bare Ge(111), with adatoms and rest atoms (2×2), recoil ejection of Ge from the surface, kick along the outward normal to the Ge atom, which has 3 Ge-Ge bonds to the surface and lies 0.73 Å below the highest atom, 1.66 nm² cell at 0 K, one trajectory after a recoil of 6.187 eV by r²SCAN molecular dynamics → outward normal displacement of Ge at t = 14.36 fs 0.57 Å, outward normal displacement of Ge at t = 27.13 fs 1.01 Å, outward normal displacement of Ge at t = 46.28 fs 1.54 Å, outward normal displacement of Ge at t = 72.24 fs 2.06 Å, outward normal displacement of Ge at t = 106.53 fs 2.58 Å, outward normal displacement of Ge at t = 142.53 fs 3.02 Å
gas-phase ion-pair formation e⁻ + Sn(iPr)(NMe2)2 → Sn(NMe2)2⁻ + iPr⁺ + e⁻ by r²SCAN-D4//ωB97X-D3(BJ) (remark: not checked against measurements) → thermochemical threshold at 0 K 7.45 eV
rhombohedral lithium metaniobate (R3c), LiNbO₃ prototype, fully relaxed shear in the (01-12)[01-1-1] slip system by DFT-r2SCAN → G (small strain) 78 GPa
amorphous oxide with a metal composition of In:Ga:Zn = 2:1:1, In atom (bonded to 6 O; 2.56 Å from the defect) at an O vacancy (charge +2; the missing O was bonded to 3 In and 1 Zn; nearest metals In at 2.2 Å, In at 2.6 Å, Zn at 2.7 Å, In at 2.7 Å and In at 3.3 Å) by HSE06 on r²SCAN geometries (remark: such values missed their lab check, which had only other elements; a learned potential made the glass; includes a lasting rearrangement of the glass) → nuclear quadrupole interaction constant C_Q(¹¹⁵In) 269 MHz